First-principles data

bare Ti(0001) substrate, ordered monolayer of the phosphonic acid C10H6F17O3P (R-PO(OH)2 → RPO3H* + ½ H2, R = 1H,1H,2H,2H-perfluorodecyl), areal density 3.37 nm⁻², 1-molecule supercell by BEEF-vdW on rev-vdW-DF2 geometries (remark: not checked against measurements; r2SCAN+rVV10's magnetism here may be an artefact; a packing with broken molecules is lower, so the layer may not last; without spin, though the layer may be magnetic) -> reaction energy per molecule (from the uncoated surface and the gas, negative if favourable) -4.36 eV
rhombohedral perovskite AlLaO3, interstitial chlorine atom by DD-RSH-CAM (remark: the guest may have taken a host atom's site) -> distance from the Cl atom to its nearest neighbour, Al (charge +2) 2.23 Å, distance from the Cl atom to its nearest neighbour, Al (charge +1) 2.23 Å, distance from the Cl atom to its nearest neighbour, Al (charge -1) 2.22 Å
a-GaZnO (Ga:Zn = 1:1), O atom (bonded to 1 Ga and 3 Zn; 3.34 Å from the defect) at an O vacancy holding one H (charge -1; as H on metal; the missing O was bonded to 2 Ga and 1 Zn; nearest metals Zn at 1.7 Å, Ga at 1.9 Å, Zn at 2.5 Å, Zn at 3.0 Å and Ga at 3.1 Å) by r2SCAN meta-GGA (remark: such values missed their lab check; a learned potential made the glass; metals trap two of the electrons; includes a lasting rearrangement of the glass; the sign means little, as η is near 1) -> quadrupole coupling C_Q of ¹⁷O -0.79 MHz, field-gradient asymmetry η 0.99
amorphous indium gallium zinc oxide with an atomic ratio of In:Ga:Zn = 3:2:1, O atom (bonded to 3 In and 1 Zn; 3.49 Å from the defect) at an O vacancy holding two H (charge 0; as two H on metals; the missing O was bonded to 3 In and 1 Ga; nearest metals In at 2.1 Å, Ga at 2.2 Å, In at 2.4 Å, In at 2.4 Å and Ga at 3.7 Å) by LAK on r²SCAN geometries (remark: such values missed their lab check; a learned potential made the glass) -> quadrupole coupling C_Q of ¹⁷O 3.39 MHz
HfO2 [Pca21], F on O's site next to Y on Hf's site, charge -1, spin 1/2, on the O site with 3 Hf at a mean 2.10 Å, about C1 symmetry, nucleus: O with 4 Hf at 2.12 to 2.21 Å, 2.13 Å from the atom with the most spin by HSE06 hybrid DFT (remark: this charge is never the stable one; the electron may be partly the host's own) -> net p spin on the atom (in its PAW sphere) 0.025 electrons
Al2SbAs [P-4m2], Se on Sb's site, an ordered alloy by DD-RSH-CAM (remark: this method missed its lab check) -> highest stable charge 1 e, lowest stable charge 0.00 e
rutile TiO2 [P42/mnm], Al on Ti's site next to F on O's site, charge +1, spin 1/2, about C1 symmetry, nucleus: O with 2 Ti at 1.87 to 2.03 Å and 1 Al at 1.93 Å, 2.66 Å from the atom with the most spin by HSE06 hybrid DFT -> principal ¹⁷O hyperfine value (smallest in size) -0.91 MHz, principal ¹⁷O hyperfine value (middle in size) -1.18 MHz, principal ¹⁷O hyperfine value (largest in size) -16.8 MHz, core-polarization part of the isotropic ¹⁷O hyperfine coupling 4.28 MHz
one Si atom on free-standing graphene with a six-atom hole (one ring) whose 6 rim atoms each carry one F by r²SCAN+rVV10 (remark: a trap on the path costs more to leave; leaving the opening costs more) -> zero-point correction to the barrier to pass through the sheet from where it lands 0.00 eV